First-principles data

When Sr2MgZnBi4 in I-4m2 is calculated with DFT-PBEsol, the formation energy is -0.5 eV/atom.
When InGeBr<sub>3</sub> in R-3 is calculated with DFT-PBEsol, the lowest optical phonon at the zone centre (negative if imaginary) is 28.46 cm⁻¹.
When a neutral vacancy on the niobium sublattice (V<sub>Nb</sub>) (site 1 of 5) in Nb<sub>14</sub>WFe in P4/mmm (32-atom simulation cell) is calculated with DFT-r2SCAN, the density of states within about 0.4 eV of the Fermi level is 1.115 states/eV per atom.
When KRbReBr<sub>6</sub> in F-43m is calculated with DFT-HSE06 (remark: not the ground state), the largest spin moment on one atom is 2.003 μB.
When an iron-for-manganese substitution (Fe<sub>Mn</sub>) in MoMnInC in P-3m1 (1 out of 8) is calculated with DFT-r2SCAN, the lattice constant a is 3.070 Å, the lattice constant c is 13.45 Å, the mean distance from the doped site to its 3 nearest neighbours is 2.002 Å and the change in volume per atom is -0.091 %.
When a lead-for-indium substitution (Pb<sub>In</sub>) (site 2 of 3) in ordered In<sub>0.375</sub>Ga<sub>0.5</sub>Al<sub>0.125</sub>N in R3m (1 out of 9) is calculated with DFT-r2SCAN, the lattice constant a is 3.298 Å, the lattice constant c is 65.71 Å, the mean distance from the doped site to its 4 nearest neighbours is 2.212 Å and the change in volume per atom is 0.922 %.
We ran DFT-HSE06 on a titanium-for-yttrium substitution (Ti<sub>Y</sub>) in YAg<sub>2</sub>Si<sub>2</sub> in I4/mmm (1 out of 5) and found that its density of states within about 0.4 eV of the Fermi level is 0.198 states/eV per atom, its spin polarisation near the Fermi level is 3.20 % and its largest spin moment on one atom is 1.189 μB.
We ran PBEsol+SOC on the (001) surface of manganese hexafluorotitanate (MnTiF<sub>6</sub>) in Fm-3m (t<sub>film</sub> = 7.9 Å) (remark: doubtful: it includes the strain energy of another functional's geometry) and found that its surface energy is 0.2 J/m2.
We ran MS0 on NiAuIn<sub>2</sub> in P-3m1 and found that its density of states within about 0.2 eV of the Fermi level is 0.394 states/eV per atom and its mean Fermi velocity is 9.108 10⁵ m/s.
When ordered In<sub>0.125</sub>Ga<sub>0.5</sub>Al<sub>0.375</sub>Se in P3m1 is calculated with HSE06+D3, the lattice constant a is 3.780 Å and the lattice constant c is 33.28 Å.
When the (0001) surface of Ta3Mo4 in R-3m (19.5 Å film) is calculated with r²SCAN+SOC, the density of states within about 0.2 eV of the Fermi level is 0.679 states/eV per atom.
We ran SCAN+rVV10 on a (10-10)-oriented InSbTe<sub>2</sub> surface in R-3m (t<sub>film</sub> = 5.1 Å) (remark: doubtful: it includes the strain energy of another functional's geometry) and found that its surface energy is 0.4 J/m2.
When MoFe<sub>4</sub> in I4/m is calculated with MACE-MPA-0 (machine-learned potential), the formation energy is 0.1 eV/atom.
When Zr<sub>6</sub>PdSe<sub>2</sub> in P-62m is calculated with DFT-PBEsol, the volume is 19 Å³/atom.
When a neutral vacancy on the sulfur sublattice (V<sub>S</sub>) (next to 1 Mo and 2 Ta) in TaMoS<sub>2</sub>Se<sub>2</sub> in Pmc2<sub>1</sub> (24-atom simulation cell) is calculated with N12, the density of states within about 0.4 eV of the Fermi level is 0.432 states/eV per atom.
When In3Ga3S2Te4 in Cm is calculated with MS-PBEl, the mean electron effective mass is 0.34 m_e.
When a (11-20)-oriented BaCoF<sub>6</sub> surface in R-3m (t<sub>film</sub> = 3.6 Å) is calculated with DFT-r2SCAN, the electron affinity is 7.5 eV.
When BaCo<sub>2</sub>F<sub>6</sub> in P-31m is calculated with PBEsol+U, the largest spin moment on one atom is 2.785 μB.
When a (101)-oriented YbPb surface in P4/mmm (t<sub>film</sub> = 8.3 Å) is calculated with MS-PBEl, the work function is 3.5 eV.
When a neutral aluminum-on-chromium antisite defect (Al<sub>Cr</sub>) (site 1 of 4) in Zr<sub>3</sub>Cr<sub>8</sub>Al in P3m1 (36-atom simulation cell) is calculated with r²SCAN+rVV10, the density of states within about 0.4 eV of the Fermi level is 0.960 states/eV per atom.
When a neutral vacancy on the platinum sublattice (V<sub>Pt</sub>) in RhPtGe in F-43m (24-atom simulation cell, with respect to the elemental phases) is calculated with r²SCAN+rVV10+SOC, the formation energy is 1.7 eV.
When a (010)-oriented Zr<sub>2</sub>IrZn surface in P2<sub>1</sub>/m (t<sub>film</sub> = 4.3 Å) is calculated with optB88-vdW, the density of states within about 0.2 eV of the Fermi level is 0.913 states/eV per atom.
We ran DFT-r2SCAN on a neutral aluminum-on-arsenic antisite defect (Al<sub>As</sub>) in ordered Ga<sub>0.5</sub>Al<sub>0.5</sub>As<sub>0.5</sub>Sb<sub>0.5</sub> in P3m1 (36-atom simulation cell, with respect to the elemental phases) and found that its formation energy is 2.5 eV.
When Sb<sub>2</sub>S<sub>2</sub>Te in R-3m is calculated with HSE06+D3, the lattice constant a is 3.999 Å, the lattice constant c is 29.30 Å, the density is 5.343 g/cm³, the mean distance to the nearest neighbour is 2.755 Å and the mean spacing of the layers is 9.767 Å.
We ran DFT-PBEsol on YbNi2Sn in Pm-3m (remark: doubtful: the average over energy may be far from the value at the Fermi level itself, and can even change the other way) and found that its density of states within about 0.4 eV of the Fermi level is 3.555 states/eV per atom.
When a (10-10)-oriented Nb<sub>2</sub>IrCo<sub>3</sub> surface in P6<sub>3</sub>/mmc (t<sub>film</sub> = 4.1 Å) is calculated with DFT-r2SCAN, the density of states within about 0.2 eV of the Fermi level is 1.363 states/eV per atom.
When a neutral vacancy on the magnesium sublattice (V<sub>Mg</sub>) (next to 1 Hf, 5 Mg and 8 Ni) in Mg<sub>3</sub>HfNi<sub>4</sub> in P4/mmm (32-atom simulation cell, with respect to the elemental phases) is calculated with r²SCAN+SOC (remark: doubtful: it includes the strain energy of another functional's geometry), the formation energy is 2.3 eV.
We ran PET-MAD-S 1.6 (machine-learned potential) on an antimony-for-silicon substitution (Sb<sub>Si</sub>) in Sc<sub>2</sub>Rh<sub>5</sub>B<sub>2</sub>Si in P4/mbm (1 out of 4) and found that its substitution energy is 1.0 eV.
We ran DFT-r2SCAN on a neutral gallium-on-platinum antisite defect (Ga<sub>Pt</sub>) (site 1 of 3) in Ca<sub>2</sub>MnPt<sub>4</sub>Ga<sub>3</sub> in P-4m2 (30-atom simulation cell) and found that its mean outward shift of the defect site's first shell of neighbours is 0.037 Å and its largest shift of a host atom is 0.047 Å.
When the (001) surface of Mg2LaPd in Cmcm (12.4 Å film) is calculated with r²SCAN+SOC, the work function is 3.3 eV.
We ran optB88-vdW on a neutral vacancy on the lutetium sublattice (V<sub>Lu</sub>) in Cs<sub>2</sub>LuAgCl<sub>6</sub> in Fm-3m (40-atom simulation cell) (remark: doubtful: the moment doesn't fit the electron count, so bands are partly filled on this k-mesh) and found that its computed widest gap near the Fermi level is 3.635 eV and its computed gap between filled and empty levels is 0.000 eV.
We ran HSE06+D3 on a sheet of cadmium iodide (CdI<sub>2</sub>) in P-3m1 (3-layer slab) and found that its ionization energy is 7.0 eV.